1. H/Ru(0001) (1 ML, fcc hollow), surface Ru atom (bonded to 2 H and 9 Ru; level with the adsorbate-free surface's top heavy atom; one of 3 alike) beside reacted (3-aminopropyl)triethoxysilane (turned into C9H24NO3Si (with H from the slab, with no bond to the surface)), adsorbed at a surface density of 0.63 × 10¹⁴ per cm²: r2SCAN ΔSCF on r2SCAN+rVV10 geometries (remark: its lab check passed, but had no case like this; other products may be lower) ruthenium 3d5/2 electron binding energy below the Fermi level after calibration against a single experimental peak 279.71 eV, ΔE_B(Ru 3d5/2) relative to the substrate line -0.29 eV, initial-state component of the Ru 3d5/2 binding energy shift with respect to the substrate line -0.22 eV, final-state contribution to the Ru 3d5/2 core-level shift relative to the substrate peak -0.07 eV